formula & space group & case & theory & remark & result \\
\hline
wolframite-type NiWO$_{4}$ & - & $\mathrm{Al_{Ni}}$, 1 in 4 & PBEsol & not the ground state & net spin magnetic moment per cell 5 μ_B; largest on-site spin moment 1.377 μ_B \\
γ-Mg$_{2}$SiO$_{4}$ & - & $\mathrm{Be_{Si}}$, 1 in 4 & r²SCAN & - & net spin magnetic moment per cell 2 μ_B; largest on-site spin moment 0.365 μ_B \\
Pb$_{3}$Hf$_{2}$TiO$_{9}$ & P3m1, trigonal & neutral $\mathrm{Ti_{Pb}}$ (site 1 of 3), 30-atom cell & PBEsol+SOC & - & net spin magnetic moment per cell 1.991 μ_B; largest on-site spin moment 1.295 μ_B; magnitude of the largest atomic orbital magnetic moment 0.031 μ_B \\
Mg2Cd3SSe4 & Imm2 & neutral Cd vacancy (next to 1 S and 3 Se), 30-atom cell & MGGAC & - & net spin magnetic moment per cell 1.999 μ_B; largest on-site spin moment 0.340 μ_B \\
Ba$_{3}$NiSb$_{2}$O$_{9}$ & P$\bar{3}$m1, trigonal & neutral $\mathrm{Va_{Ba}}$ (site 1 of 2), 30-atom cell & WC & - & net spin magnetic moment per cell 6 μ_B; largest on-site spin moment 1.777 μ_B \\
BaCrS$_{2}$ & P4/nmm, tetragonal & $\mathrm{Al_{Cr}}$, 1 in 8 & vdW-DF-C09 & doubtful: the moment doesn't fit the electron count, so bands are partly filled on this k-mesh & net spin magnetic moment per cell 3.516 μ_B; largest on-site spin moment 3.674 μ_B \\
hexagonal LiO & P6$_{3}$/mmc, hexagonal & $\mathrm{Ti_{Li}}$ (site 2 of 2), 1 in 16 & TASK & - & net spin magnetic moment per cell 3 μ_B; largest on-site spin moment 0.440 μ_B \\
K3YV2O8 & P-3m1 & Cl substituting for O (2-fold site), 12.5% Cl & PBEsol+SOC & - & net spin magnetic moment per cell 1 μ_B; largest on-site spin moment 0.844 μ_B; magnitude of the largest atomic orbital magnetic moment 0.029 μ_B \\
K2AgAs & Cmcm & Mn substituting for Ag, 25% Mn & r²SCAN & - & net spin magnetic moment per cell 4 μ_B; largest on-site spin moment 3.894 μ_B \\
SrAl$_{2}$S$_{4}$ & Cccm, orthorhombic & $\mathrm{Ge_{Al}}$, 1 in 12 & r²SCAN & - & net spin magnetic moment per cell 1 μ_B; largest on-site spin moment 0.197 μ_B \\
Al$_{6}$P$_{3}$As$_{2}$Sb & Cm, monoclinic & neutral $\mathrm{Va_{Al}}$ (site 1 of 6), 36-atom cell & r²SCAN & - & net spin magnetic moment per cell 1 μ_B; largest on-site spin moment 0.144 μ_B \\
Mg$_{4}$STe$_{3}$ & Pmm2, orthorhombic & $\mathrm{As_{S}}$, 1 in 4 & PBEsol+SOC & - & net spin magnetic moment per cell 0.971 μ_B; largest on-site spin moment 0.271 μ_B; magnitude of the largest atomic orbital magnetic moment 0.004 μ_B \\
Ga$_{5}$As$_{4}$Sb & I$\bar{4}$, tetragonal & neutral $\mathrm{Ga_{Sb}}$, 40-atom cell & r²SCAN & doubtful & net spin magnetic moment per cell 0.249 μ_B; largest on-site spin moment 0.037 μ_B \\
BaHAt & P4/nmm, tetragonal & neutral $\mathrm{Ba_{i}}$, 24-atom cell & r²SCAN & - & net spin magnetic moment per cell 2 μ_B \\
MnCl$_{4}$ & P2/c, monoclinic & neutral $\mathrm{Cl_{i}}$, 30-atom cell & LDA & - & net spin magnetic moment per cell 19 μ_B; largest on-site spin moment 3.801 μ_B \\
In$_{3}$GaSe$_{2}$S$_{2}$ & P3m1, trigonal & $\mathrm{As_{S}}$ (site 4 of 4), 1 in 12 & r²SCAN+rVV10 & doubtful: the moment doesn't fit the electron count, so bands are partly filled on this k-mesh & net spin magnetic moment per cell 0.556 μ_B; largest on-site spin moment 0.131 μ_B \\
PdCuGaO4 & Imma & neutral Ga-on-Cu antisite, 28-atom cell & PBEsol & doubtful & net spin magnetic moment per cell 0.118 μ_B; largest on-site spin moment 0.022 μ_B \\
Al6N5P & P31m & C substituting for P, 1 in 6 & GAM & - & net spin magnetic moment per cell 0.999 μ_B; largest on-site spin moment 0.263 μ_B \\
LiNbO3-type LiUO$_{3}$ & - & $\mathrm{Hg_{Li}}$, 1 in 8 & PBEsol+SOC & doubtful & net spin magnetic moment per cell 4.905 μ_B; largest on-site spin moment 0.714 μ_B; magnitude of the largest atomic orbital magnetic moment 1.046 μ_B \\
Zn$_{2}$Cr$_{3}$AlSe$_{8}$ & R$\bar{3}$m, rhombohedral & neutral $\mathrm{Cr_{i}}$, 28-atom cell & r²SCAN & - & net spin magnetic moment per cell 23.93 μ_B; largest on-site spin moment 3.903 μ_B \\
orthorhombic Cd$_{2}$SnO$_{4}$ & - & $\mathrm{Si_{Cd}}$, 1 in 8 & LDA & doubtful & net spin magnetic moment per cell 0.462 μ_B; largest on-site spin moment 0.129 μ_B \\
KAuC$_{2}$ & P4/mmm, tetragonal & neutral $\mathrm{C_{Au}}$, 32-atom cell & r²SCAN & - & net spin magnetic moment per cell 1 μ_B; largest on-site spin moment 0.161 μ_B \\
NaZnSO$_{4}$F & C2/c, monoclinic & neutral $\mathrm{Va_{Na}}$, 32-atom cell & r²SCAN+D4 & - & net spin magnetic moment per cell 1 μ_B; largest on-site spin moment 0.058 μ_B \\
SrSiV$_{2}$O$_{8}$ & P$\bar{3}$, trigonal & neutral $\mathrm{Cu_{i}}$, 36-atom cell & TASK & - & net spin magnetic moment per cell 0.997 μ_B; largest on-site spin moment 0.353 μ_B \\
ZrVO$_{4}$ & P2/c, monoclinic & neutral $\mathrm{Cu_{i}}$, 24-atom cell & r²SCAN+D3(BJ)-ATM & - & net spin magnetic moment per cell 5 μ_B; largest on-site spin moment 1.385 μ_B \\
Cs$_{2}$AgF$_{5}$ & P4/mmm, tetragonal & neutral $\mathrm{Va_{Ag}}$, 32-atom cell & vdW-DF2 & doubtful: the moment doesn't fit the electron count, so bands are partly filled on this k-mesh & net spin magnetic moment per cell 2.333 μ_B; largest on-site spin moment 0.369 μ_B \\
MnCr$_{2}$GeS$_{6}$ & R3, rhombohedral & neutral $\mathrm{H_{i}}$, 30-atom cell & r²SCAN & - & net spin magnetic moment per cell 32 μ_B; largest on-site spin moment 4.318 μ_B \\
ordered inverse spinel Zn$_{2}$TiO$_{4}$ & - & $\mathrm{As_{Zn}}$ (6-fold site), 1 in 8 & rev-vdW-DF2+U & - & net spin magnetic moment per cell 1 μ_B; largest on-site spin moment 0.800 μ_B \\
Ba$_{4}$PtO$_{6}$ & R$\bar{3}$c, rhombohedral & $\mathrm{In_{Pt}}$, 1 in 4 & PBEsol & doubtful: the moment doesn't fit the electron count, so bands are partly filled on this k-mesh & net spin magnetic moment per cell 0.664 μ_B; largest on-site spin moment 0.088 μ_B \\
Bi$_{4}$Si$_{3}$O$_{12}$ & I$\bar{4}$3d, cubic & $\mathrm{Ir_{Si}}$, 1 in 6 & LMBJ & - & net spin magnetic moment per cell 3 μ_B; largest on-site spin moment 1.925 μ_B \\
Pb$_{3}$O$_{4}$ & Pbam, orthorhombic & $\mathrm{Br_{Pb}}$ (site 2 of 2), 1 in 12 & r²SCAN+rVV10 & - & net spin magnetic moment per cell 0.995 μ_B; largest on-site spin moment 0.178 μ_B \\
TiS2 & I41/amd & Fe substituting for Ti, 1 in 8 & PBEsol+SOC & doubtful: the moment doesn't fit the electron count, so bands are partly filled on this k-mesh & net spin magnetic moment per cell 1.887 μ_B; largest on-site spin moment 1.565 μ_B; magnitude of the largest atomic orbital magnetic moment 0.066 μ_B \\